DFT results

stepped Si(001)-(2×1) with rebonded SB steps, H-terminated except at the reaction site, reaction Si2Cl6(g) → Si2Cl5* + Cl* (dissociative adsorption) at two neighbouring rebonded atoms at a step's foot (bare Si and bare Si), 4.73 nm² cell / RPBE//r2SCAN+rVV10 (remark: not checked against measurements) / adsorption energy before reaction (negative if bound) 0.12 eV / E$_{rxn}$ (product vs. separated reactants) -1.63 eV